Computed values

Within HISS, a V_O centre in the near-interface region of the SiO2/4H-SiC(11-20) system (z = 2.0 Å into a-SiO2 (z = 0 at interface 1), bonding neighbors: 2 Si) (remark: one site in one model; the same calculation in HSE06 missed its lab check) is found to have a trap energy ET − EV for the +2/0 transition, with EV of 4H-SiC of 0.17 eV.